Simulation summary

AM05 predicts that the (100) face of Y<sub>2</sub>Ni<sub>2</sub>Al (Immm) (film 8.3 angstroms in thickness) has an E<sub>vac</sub> − E<sub>F</sub> of 3.12 eV.
PBEsol gives the (100) surface of AgSi4 (Fmmm) (4.9 Å film) an E<sub>vac</sub> − E<sub>F</sub> of 4.64 eV.
r2SCAN gives the (001) face of MnP-type CrP (film 8.9 angstroms in thickness) (remark: doubtful) an E<sub>vac</sub> − E<sub>F</sub> of 5.05 eV.
PBEsol gives the (010) surface of Ni2Cu3Al5 (Cm) (6.0 Å film) an E<sub>vac</sub> − E<sub>F</sub> of 4.76 eV.